Calculated properties

La$_{2}$YTaO$_{7}$ [Cmmm], under an applied pressure of 7.5 GPa by SCAN -> computed min. direct gap 3.646 eV
zinc-blende InP [F-43m] by GW (G0W0 from PBE) -> computed min. direct gap 0.948 eV; vs observed: band gap 1.34 eV (298 K)